{"compound": "2H-TaS2", "system": "+1% (0001) biaxial strain, out-of-plane dimension fixed", "method": "mBEEF", "calculated band gap [eV]": 0.00}
{"compound": "AlGa7TeSe7", "space_group": "P3m1", "system": "ε_[1-100] = +1%, uniaxial", "method": "HSE06+D3", "calculated band gap [eV]": 1.47}
{"compound": "Fr2KScCl6", "space_group": "Fm-3m", "method": "PBEsol", "calculated band gap [eV]": 4.08}
{"compound": "Zr6CN4O", "space_group": "C2", "method": "HSE06", "calculated band gap [eV]": 0.00}